{"compound": "LiTaN₂", "space_group": "R3̄m", "method": "DFT-r2SCAN", "electron effective mass [m_0]": 0.68}
{"compound": "BaSnTi2O6", "space_group": "P4/mmm", "method": "DFT-r2SCAN", "remark": "doubtful", "electron effective mass [m_0]": 0.65}